DFT results

Al2Ni (No. 71), [010]–[001] shear strain: +3.6%
functional: DFT-PBE
mean distance to the nearest neighbour: 2.540 Å
shortest distance from Ni to its first shell of neighbours: 2.546 Å
longest distance from Ni to its first shell of neighbours: 2.730 Å

Nb2TaSrO6 (No. 38), biaxially strained by -3% in the (100) plane, cell otherwise fixed
functional: DFT (LDA)
mean distance to the nearest neighbour: 1.995 Å
shortest distance from O to its first shell of neighbours: 1.880 Å
longest distance from O to its first shell of neighbours: 2.115 Å

BiNaO2 (No. 15), +1.5% [001] uniaxial strain, lateral dimensions fixed
functional: DFT-PBE
mean distance to the nearest neighbour: 2.226 Å
shortest distance from Bi to its first shell of neighbours: 2.140 Å
longest distance from Bi to its first shell of neighbours: 2.407 Å

SiO2 (Ima2), +2% biaxial strain in the (001) plane, other dimensions held
functional: DFT-PBEsol
mean distance to the nearest neighbour: 1.622 Å
shortest distance from O to its first shell of neighbours: 1.619 Å
longest distance from O to its first shell of neighbours: 1.632 Å

Sn8Se7Te (No. 12), lattice fixed to that of Ge8Se7Te
functional: DFT-r2SCAN
mean distance to the nearest neighbour: 2.808 Å
mean distance from the Sn site to its 6 nearest neighbours: 2.833 Å

AlPS4 (No. 112), biaxially strained by +3% in the (001) plane, cell otherwise fixed
functional: PBE+D3(BJ)
mean distance to the nearest neighbour: 2.116 Å
shortest distance from P to its first shell of neighbours: 2.082 Å
longest distance from P to its first shell of neighbours: 2.082 Å

NbTaK2O6 (No. 160), under biaxial strain of -1.5% in the (0001) plane
functional: DFT (LDA)
remark: doubtful
mean distance to the nearest neighbour: 2.071 Å
shortest distance from K to its first shell of neighbours: 2.738 Å
longest distance from K to its first shell of neighbours: 2.864 Å
strain normal to the (0001) plane: 1.157 %

Ni8GeSi7 (No. 8), biaxially strained by -1.5% in the (001) plane, cell otherwise fixed
functional: DFT-PBEsol
mean distance to the nearest neighbour: 2.258 Å
shortest distance from Ni to its first shell of neighbours: 2.241 Å
longest distance from Ni to its first shell of neighbours: 2.715 Å

Cu2SnS3 (Cm), +2% uniaxial strain along [100], other dimensions held
functional: DFT-r2SCAN
mean distance to the nearest neighbour: 2.319 Å
shortest distance from S to its first shell of neighbours: 2.258 Å
longest distance from S to its first shell of neighbours: 2.540 Å

GaIn7TeSe7 (No. 156), [11-20]–[0001] shear strain: +5.4%
functional: PBE+D3(BJ)
mean distance to the nearest neighbour: 2.660 Å
shortest distance from Ga to its first shell of neighbours: 2.555 Å
longest distance from Ga to its first shell of neighbours: 2.627 Å

Ga4Se3S (No. 156), +2% [1-100] uniaxial strain, lateral dimensions fixed
functional: PBE+D3(BJ)
mean distance to the nearest neighbour: 2.450 Å
shortest distance from Ga to its first shell of neighbours: 2.400 Å
longest distance from Ga to its first shell of neighbours: 2.490 Å

Mo2TaZr2Hf (No. 44), biaxially strained by +3% in the (001) plane, cell otherwise fixed
functional: DFT-PBEsol
mean distance to the nearest neighbour: 2.848 Å
shortest distance from Zr to its first shell of neighbours: 2.752 Å
longest distance from Zr to its first shell of neighbours: 3.253 Å

GeSi3O8 (No. 81), biaxially strained by +1.5% in the (001) plane, cell otherwise fixed
functional: DFT-r2SCAN
mean distance to the nearest neighbour: 1.628 Å
shortest distance from O to its first shell of neighbours: 1.618 Å
longest distance from O to its first shell of neighbours: 1.731 Å

Al3N2P (No. 156), lattice fixed to that of Ga3N2P
functional: DFT-PBEsol
mean distance to the nearest neighbour: 1.998 Å
mean distance from the Al site to its first shell of neighbours: 1.999 Å

GaAlP2 (P3m1), +1.5% uniaxial strain along [11-20], other dimensions held
functional: DFT-PBE
mean distance to the nearest neighbour: 2.389 Å
shortest distance from Al to its first shell of neighbours: 2.386 Å
longest distance from Al to its first shell of neighbours: 2.397 Å

Ge5SiN8 (No. 166), biaxially strained by +3% in the (0001) plane, cell otherwise fixed
functional: DFT-PBE
mean distance to the nearest neighbour: 1.960 Å
shortest distance from N to its first shell of neighbours: 1.899 Å
longest distance from N to its first shell of neighbours: 2.038 Å

NiCoGe2 (No. 31), [001]–[010] shear strain: +6.75%
functional: DFT-r2SCAN
mean distance to the nearest neighbour: 2.311 Å
shortest distance from Co to its first shell of neighbours: 2.275 Å
longest distance from Co to its first shell of neighbours: 2.915 Å

AlIn3Sc2N6 (No. 8), biaxially strained by -3.6% in the (001) plane, cell otherwise fixed
functional: DFT-PBE
mean distance to the nearest neighbour: 2.160 Å
shortest distance from Sc to its first shell of neighbours: 2.149 Å
longest distance from Sc to its first shell of neighbours: 2.296 Å

Cd5Mg3 (No. 156), +3% [1-100] uniaxial strain, lateral dimensions fixed
functional: DFT-PBEsol
mean distance to the nearest neighbour: 3.045 Å
shortest distance from Cd to its first shell of neighbours: 3.038 Å
longest distance from Cd to its first shell of neighbours: 3.215 Å

rutile SnO2 (No. 136), [001]–[100] shear strain: +1.2%
functional: DFT-PBEsol
mean distance to the nearest neighbour: 2.067 Å
shortest distance from Sn to its first shell of neighbours: 2.067 Å
longest distance from Sn to its first shell of neighbours: 2.078 Å

TiTaNbC3 (Pm), +1.5% shear strain between [001] and [100]
functional: DFT-r2SCAN
mean distance to the nearest neighbour: 2.196 Å
shortest distance from Ti to its first shell of neighbours: 2.183 Å
longest distance from Ti to its first shell of neighbours: 2.241 Å

Pt4Se7Te (No. 8), biaxially strained by -2.4% in the (001) plane, cell otherwise fixed
functional: r²SCAN+D3(BJ)
mean distance to the nearest neighbour: 2.509 Å
shortest distance from Pt to its first shell of neighbours: 2.489 Å
longest distance from Pt to its first shell of neighbours: 2.636 Å

RbI (No. 221), lattice fixed to that of CsI
functional: DFT-r2SCAN
mean distance to the nearest neighbour: 3.996 Å
mean distance from the Rb site to its 8 nearest neighbours: 3.996 Å

Zr5TiN6 (Pmmm), -3% biaxial strain in the (001) plane, other dimensions held
functional: DFT-r2SCAN
mean distance to the nearest neighbour: 2.194 Å
shortest distance from Zr to its first shell of neighbours: 2.202 Å
longest distance from Zr to its first shell of neighbours: 2.280 Å